[AM05] C8 Ca1 Mg3 (Immm, orthorhombic): effective mass of electrons = 0.46 mₑ
[r²SCAN] Ca3 F3 N1 (Pm-3m, cubic): effective mass of electrons = 0.49 mₑ